When Mg4Mo3WN8 (Imm2) (-1% biaxial strain in the (001) plane) is calculated with r2SCAN meta-GGA, the a is 2.883 Å, the b-axis length is 20.85 Å, the lattice constant c is 5.067 Å, the mass per unit volume is 7.427 g/cm³, the nearest-neighbor distance averaged over all atoms is 2.114 Å and the shortest N–neighbor distance in the first coordination shell is 2.107 Å. We ran rVV10 on ZrVS3Se (Pm) and found that its a is 5.874 Å, its b-axis length is 3.527 Å, its lattice constant c is 6.144 Å, its mass per unit volume is 4.140 g/cm³, its nearest-neighbor distance averaged over all atoms is 2.469 Å and its angle β between the conventional lattice vectors a and c is 90.03 deg. We ran r2SCAN-L on Ge5Se7 (C2/m) (remark: doubtful: it includes the strain energy of another functional's geometry) and found that its formation energy is -0.2 eV atom⁻¹. We ran EAM (force field) on Pd3CoPtNi7 (Pmm2) and found that its frequency of the lowest Γ-point optical mode (negative values denote imaginary frequencies) is 76.78 cm⁻¹.